| crystal | symmetry | method | result |
|---|---|---|---|
| Pt2PdGe | C2/m | r2SCAN | states at Fermi level with spin-orbit coupling 0.15 per eV per atom |
| K6MnF8 | Fm-3m | r²SCAN+U | net magnetic moment 0.33 μB/atom |